Rh interstitial in a-Zn2SiO4, mean over cells' lowest sites by PBEsol on r²SCAN geometries (remark: not checked against measurements; a learned potential made the glass) => transition level above valence band (+3/+1) 0.90 eV, transition level above valence band (+1/-1) 2.13 eV
clean p(2×2)-reconstructed Si0.5Ge0.5(100) surface with asymmetric dimers, surface Si atom (bonded to Si and 2 Ge, and to O of the adsorbate; 0.5 Å below the adsorbate-free surface's top heavy atom) beside intact adsorbed O3, coverage 0.82 per nm² by r²SCAN+rVV10 (remark: one random arrangement of the alloy; at best metastable, as a reacted form is lower) => bond length Si-Si 2.36 Å, shortest bond length Si-Ge 2.40 Å, longest bond length Si-Ge 2.42 Å, bond length Si-O (to the adsorbate) 1.69 Å
MoN [#62], interstitial Cl (Cl_i) diffusion, at rest Cl takes a site of N and pushes that atom out, in the fastest direction, along [010] by RPBE + harmonic transition-state theory on rescaled r²SCAN geometries and vibrations (remark: not checked against measurements; the small cell strains the interstitial, raising its energy; the small cell strains the saddle, raising its energy; an unconverged hop may be higher; a lower path may have been missed; most of the impurity would be trapped at vacancies, so a measured diffusivity would be lower) => log10 of the diffusivity in m²/s (100 °C) -68.6, log10 of the diffusivity in m²/s (400 °C) -41.1, log10 of the diffusivity in m²/s (800 °C) -28.4, activation energy of diffusion (Arrhenius slope at 400 °C) 4.58 eV, log10 of the diffusion prefactor D0 in m²/s (400 °C) -6.9
bare Pd(111) substrate, ordered monolayer of the phosphonic acid C8H19O3P (R-PO(OH)2 → RPO3H* + ½ H2, R = octyl), 3.81 molecules per nm², 1 per cell by rev-vdW-DF2 (remark: not checked against measurements; r2SCAN+rVV10's magnetism here may be an artefact) => work function of the uncoated surface 5.60 eV
α-cristobalite SiO2(101) with 4.9 Q³ silanols/nm², C atom (in C4H12NO3Si; bonded to 3 H and C; one of 2 alike) of the adsorbed product of the step O-SiH2(NEt2)* + O3 → O-SiH(NEt2)(OOOH)* (earlier: SiH2(NEt2)2 binds at O-H and loses NEt2 as HNEt2), coverage 0.61 per nm² by r²SCAN ΔSCF on r²SCAN+rVV10 geometries (remark: not checked against measurements; the product may have lower forms) => core-level C 1s binding-energy shift (relative to C bonded to 3 H and C in gaseous SiH2(NEt2)2) 0.03 eV, initial-state part of the C 1s shift (relative to C bonded to 3 H and C in gaseous SiH2(NEt2)2) 0.58 eV, final-state (screening) part of the C 1s shift (relative to C bonded to 3 H and C in gaseous SiH2(NEt2)2) -0.55 eV
interstitial O near the Al2O3/Ga-terminated GaAs(001) interface, 1.0 Å into the amorphous Al2O3 from interface 2, the lower cation-terminated (001) face of GaAs against Al2O3, bonded to 1 Al + 2 Ga at charge +2, bonded to 1 Al + 2 Ga at charge -2 by TASK (remark: one site in one model; includes a wider rearrangement of the stack; the defect moves or rebonds away from this site; not converged with the cell's size; the same calculation in HSE06 missed its lab check) => transition level above valence band of GaAs (0/-2) 0.57 eV
OH-covered a-InGaZnO4 with 6.9 OH sites per nm², reaction OH* + HCOOH → O2CH* + H2O (surface group's replacement), 1.16 nm² cell by r²SCAN+rVV10 (remark: not checked against measurements; a more strongly bound state lies off this path; one patch of a glass that a learned potential made; the gas binds more strongly elsewhere, from where a barrier would be higher) => adsorption energy before reaction (negative if bound) -1.06 eV
CoSi2 [#225], cleavage through a sheet of In on Si sites in the (111) plane, fluorite-type structure, 2.05 In per nm² or 1 per 4 primitive cells of the plane, neutral cell, cut between atomic planes 1.53 Å apart, with Si outermost on both sides, with In on the relaxed surface after cleaving by r²SCAN => Bader charge of In 0.44 e, shortest In-Co distance 2.608 Å, height of In above the outermost host atom 0.81 Å